Computed values

- CuAu-I ordered InGaAs2 (space group P-4m2), silicon–vacancy defect pair (Si_Ga–Vac_In), ordered alloy, lowest-energy configuration for each charge state: DD-r²SCAN (remark: not checked against measurements) relaxation volume in charge state 0 -27.0 Å3, rate of change of formation energy with (001) in-plane biaxial tensile strain at charge 0 214 meV/%, formation energy change per unit tensile strain under uniaxial stress along [100] (tetragonal axes), lowest value over orientations, q = 0 92 meV/%, strain coefficient of the formation energy (tension positive) for uniaxial loading along [100] of the tetragonal cell with free lateral relaxation, most positive over orientations, charge 0 118 meV/%
- Mo3Al (space group Pm-3n), interstitial Al, in an open site, not as a dumbbell, lowest such form found: r²SCAN defect relaxation volume (128-site supercell) 22.1 Å3
- Rh (space group Fm-3m), boron at an interstitial site (B_i): r²SCAN defect relaxation volume (216-site supercell) 9.2 Å3, minimum interatomic distance between the defect atom and Rh 2.03 Å, Bader net charge of the boron atom forming the defect 0.30 e
- Mo, phosphorus substitutional (P_Mo): RPBE (remark: the same calculation in PBEsol missed its lab check) relaxation volume ΔV_rel -4.5 Å3, strain derivative of the formation energy under tensile biaxial strain in the (110) plane 77 meV/%, strain derivative of the defect formation energy under uniaxial tension along [100] 35 meV/%
- diamond cubic Si (space group Fd-3m), Te on Si's site, in its lowest form at each charge: HSE charge-state +1 relaxation volume, Fermi level pinned to the valence band edge 12.3 Å3, defect relaxation volume in charge state +1 at EF = E_CBM 9.4 Å3, strain derivative of the defect formation energy, dE_f/dε, for biaxial tension in the (001) plane, q = +1, EF at the VBM -94 meV/%, strain sensitivity of the charged-state formation energy at the VBM, q = +1, uniaxial tensile stress along [110], signed per unit tensile strain -44 meV/%
- InGaZnO4 (space group P2/m), tungsten–zinc defect pair (W_In–Zn_Ga), ordered cation sublattice, most stable configuration taken separately for each charge state: r²SCAN (remark: not checked against measurements) charge-state +1 relaxation volume, Fermi level pinned to the valence band edge 3.3 Å3, defect relaxation volume in charge state +1 at EF = E_CBM 6.5 Å3
- alpha-quartz GeO2 (space group P3121), Hf on Ge's site, in its lowest form at each charge: DD-r²SCAN (remark: not checked against measurements) relaxation volume in charge state 0 18.6 Å3, rate of change of formation energy with (001) in-plane biaxial tensile strain at charge 0 -67 meV/%, rate of change of the formation energy with uniaxial-stress tensile strain along [100], q = 0, lowest value over orientations -42 meV/%, strain derivative of the defect formation energy for uniaxial stress along [100] (tensile strain positive), charge state 0, maximum over defect orientations 10 meV/%
- bromellite (BeO), lithium replacing beryllium (Li_Be), most stable geometry for each charge state: HSEsol (remark: not checked against measurements) relaxation volume in charge state 0 5.3 Å3, rate of change of formation energy with (001) in-plane biaxial tensile strain at charge 0 -185 meV/%, strain derivative of the defect formation energy under uniaxial tension along [100], charge state 0 -69 meV/%